1. NaIO3 (space group No. 62), neutral vacant Na site, 40-site supercell: r²SCAN total spin moment ms of the cell 1 μ_B, largest local spin magnetic moment μ_spin 0.447 μ_B
2. Ba3MnGe2O8 (space group No. 164), neutral vacant Ba site (23-fold site), 28-site supercell: LDA total spin moment ms of the cell 8 μ_B, largest local spin magnetic moment μ_spin 3.778 μ_B
3. ThCdNAs (space group R-3m), neutral As vacancy, 32-atom cell: r²SCAN+rVV10 (remark: doubtful: the moment doesn't fit the electron count, so bands are partly filled on this k-mesh) total spin moment ms of the cell 0.533 μ_B, largest local spin magnetic moment μ_spin 0.046 μ_B
4. Rb2MgMnF6 (space group No. 123), substitutional Zn on the Mg site, 1 out of 4: r²SCAN+rVV10 (remark: not the ground state) total spin moment ms of the cell 20 μ_B, largest local spin magnetic moment μ_spin 4.392 μ_B
5. BeO (space group No. 136), substitutional Ru on the Be site, 1 out of 16: MS0 total spin moment ms of the cell 2 μ_B, largest local spin magnetic moment μ_spin 1.516 μ_B
6. In3Ga4P5As2 (space group No. 160), substitutional Si on the Ga site (site 3 of 4), 1 out of 12: LDA (remark: doubtful) total spin moment ms of the cell 0.000 μ_B, largest local spin magnetic moment μ_spin 0.000 μ_B
7. Cs4BeP2 (space group No. 166), neutral vacant Cs site (11-fold site), 28-site supercell: GGA-PBEsol (remark: doubtful) total spin moment ms of the cell 0.226 μ_B, largest local spin magnetic moment μ_spin 0.012 μ_B
8. CaSnO3 (space group R-3), Ga substituting for Sn, 12.5% Ga: GGA-PBEsol total spin moment ms of the cell 1 μ_B, largest local spin magnetic moment μ_spin 0.110 μ_B